Relaxed structures from a DFT study of the aqueous cleavage of the Si-O bond of Si(C2H5)(CH3)2-OSiH3 (a cluster model of a silylated oxide or low-k film) by F⁻; 3 further explicit waters

They can include metastable forms and fragments. Learned potentials proposed many of the starting structures.

The reactants' complex (4 C, 1 F, 20 H, 4 O and 2 Si atoms, charge -1, singlet), relaxed in B3LYP-D4 in a continuum of water:
31
pbc="F F F"
C -2.424 1.171 1.171
C -1.061 1.755 1.57
Si 0.403 1.031 0.662
C 2.01 1.641 1.376
C 0.304 1.33 -1.171
O 0.349 -0.649 0.872
Si 0.411 -1.667 2.177
F 0.011 -2.67 -2.874
O 0.037 -0.553 -4.364
O 1.932 -2.047 -1.207
O -1.631 -1.844 -1.005
H -2.476 0.09 1.383
H -3.251 1.653 1.719
H -2.622 1.301 0.094
H -0.891 1.625 2.655
H -1.044 2.847 1.396
H 2.871 1.177 0.868
H 2.091 2.735 1.257
H 2.081 1.412 2.452
H 1.149 0.855 -1.696
H -0.633 0.935 -1.593
H 0.341 2.413 -1.374
H 1.798 -1.743 2.695
H -0.029 -3.004 1.723
H -0.485 -1.175 3.252
H 0.111 0.179 -3.734
H 0.027 -1.373 -3.792
H 1.228 -2.31 -1.859
H 1.449 -1.526 -0.542
H -1.035 -2.18 -1.727
H -1.022 -1.408 -0.383

The products' complex (4 C, 1 F, 20 H, 4 O and 2 Si atoms, charge -1, singlet), relaxed in B3LYP-D4 in a continuum of water:
31
pbc="F F F"
C 1.009 2.445 -2.1
C 1.129 1.101 -2.836
Si 0.568 -0.395 -1.878
C 0.86 -1.981 -2.794
C -1.162 -0.238 -1.227
O -0.869 -0.144 2.743
Si -2.451 0.019 2.49
F 1.547 -0.468 -0.529
O 0.535 -2.14 1.695
O 0.898 1.492 1.625
O 0.124 -0.342 5.181
H 1.628 2.462 -1.188
H 1.335 3.284 -2.736
H -0.03 2.646 -1.793
H 0.531 1.119 -3.767
H 2.172 0.927 -3.157
H 1.913 -2.074 -3.104
H 0.599 -2.852 -2.171
H 0.233 -2.011 -3.701
H -1.873 -0.178 -2.068
H -1.434 -1.11 -0.611
H -1.28 0.669 -0.615
H -2.792 1.243 1.698
H -3.045 -1.134 1.742
H -3.228 0.125 3.766
H 1 -1.71 0.96
H -0.021 -1.406 2.088
H 0.214 0.893 2.045
H 1.261 0.959 0.901
H -0.26 -0.273 4.255
H 0.887 -0.93 5.085

An intermediate (4 C, 1 F, 20 H, 4 O and 2 Si atoms, charge -1, singlet), relaxed in B3LYP-D4 in a continuum of water:
31
pbc="F F F"
C 2.802 -0.4 -1.602
C 1.632 -1.288 -1.153
Si 0.42 -0.416 0.01
C -1.171 -1.351 0.425
C 0.99 1.198 0.815
O -0.453 0.54 -1.328
Si -0.846 0.273 -2.878
F 1.225 -1.286 1.538
O -0.154 -0.513 3.639
O -2.129 1.381 2.868
O -2.179 2.077 0.103
H 3.417 -0.08 -0.744
H 3.472 -0.919 -2.309
H 2.447 0.516 -2.103
H 1.08 -1.645 -2.042
H 2.02 -2.196 -0.663
H -1.852 -0.705 1.002
H -0.991 -2.26 1.016
H -1.703 -1.632 -0.498
H 0.32 1.474 1.644
H 1.001 2.036 0.102
H 1.999 1.088 1.241
H -1.392 -1.095 -3.112
H 0.315 0.439 -3.798
H -1.891 1.248 -3.298
H -0.61 -1.297 3.978
H -2.084 1.557 1.903
H -1.566 1.526 -0.453
H -1.431 0.715 3.052
H 0.379 -0.842 2.867
H -3.066 1.859 -0.22

A reactant or product on its own (4 C, 14 H, 1 O and 2 Si atoms, singlet), relaxed in B3LYP-D4 in a continuum of water:
21
pbc="F F F"
C -1.824 -1.48 0.449
C -1.328 -0.058 0.755
Si 0.481 0.246 0.38
C 0.918 2.033 0.685
C 1.589 -0.9 1.342
O 0.741 -0.093 -1.238
Si 0.178 0.217 -2.743
H -1.691 -1.732 -0.616
H -2.895 -1.6 0.682
H -1.273 -2.235 1.033
H -1.922 0.684 0.191
H -1.488 0.182 1.823
H 0.768 2.293 1.746
H 1.971 2.233 0.429
H 0.285 2.703 0.079
H 1.465 -0.734 2.426
H 1.354 -1.956 1.13
H 2.649 -0.728 1.091
H 0.632 -0.861 -3.654
H -1.307 0.268 -2.753
H 0.697 1.518 -3.236

A reactant or product on its own (4 C, 1 F, 11 H and 1 Si atoms, singlet), relaxed in B3LYP-D4 in a continuum of water:
17
pbc="F F F"
C 0.613 1.1 1.937
C 0.754 1.014 0.409
Si 0.096 -0.547 -0.372
C -1.661 -0.909 0.114
C 0.347 -0.569 -2.212
F 1.003 -1.792 0.233
H -0.443 1.053 2.249
H 1.139 0.272 2.439
H 1.03 2.042 2.33
H 1.814 1.118 0.113
H 0.227 1.858 -0.073
H -2.324 -0.107 -0.253
H -2.006 -1.861 -0.322
H -1.772 -0.968 1.209
H -0.242 0.236 -2.683
H 0.02 -1.528 -2.647
H 1.407 -0.412 -2.472
